[r2SCAN+rVV10] Ag2Ga2Te3Se [C2]: ratio of bulk modulus to shear modulus = 3.01, longitudinal wave velocity = 3.54 km s⁻¹, transverse elastic wave velocity v_t = 1.70 km s⁻¹, Debye-averaged speed of sound = 1.91 km s⁻¹, θ_D = 186 K, minimum lattice contribution to the thermal conductivity = 0.41 W/m-K
[r2SCAN meta-GGA] Hf4ZnAl [C2/m] (remark: metallic, and in good metals electrons carry most of the heat): ratio of bulk modulus to shear modulus = 1.85, longitudinal wave velocity = 4.24 km s⁻¹, transverse elastic wave velocity v_t = 2.37 km s⁻¹, Debye-averaged speed of sound = 2.64 km s⁻¹, θ_D = 290 K, minimum lattice contribution to the thermal conductivity = 0.68 W/m-K
[r2SCAN meta-GGA] Y2AuSn [Amm2] (remark: metallic, and in good metals electrons carry most of the heat): ratio of bulk modulus to shear modulus = 1.85, longitudinal wave velocity = 4.14 km s⁻¹, transverse elastic wave velocity v_t = 2.32 km s⁻¹, Debye-averaged speed of sound = 2.58 km s⁻¹, θ_D = 259 K, minimum lattice contribution to the thermal conductivity = 0.56 W/m-K
[r2SCAN meta-GGA] Ba4SrO5 [I4/m]: ratio of bulk modulus to shear modulus = 1.95, longitudinal wave velocity = 4.74 km s⁻¹, transverse elastic wave velocity v_t = 2.61 km s⁻¹, Debye-averaged speed of sound = 2.91 km s⁻¹, θ_D = 317 K, minimum lattice contribution to the thermal conductivity = 0.74 W/m-K